First-principles data

r2SCAN+rVV10 gives the removal of one surface atom as SiH4(g) on originally adsorbate-free Si(111) in the (2×2) adatom/rest-atom reconstruction, with 15.6 H nm⁻² added by adsorption (surface unit cell of 1.53 nm²) (remark: not checked against measurements; a rebuilt layer, which a real surface needn't reach; an upper bound) a removal energy at the easiest site found, with any ligands taken from the surface of 0.80 eV.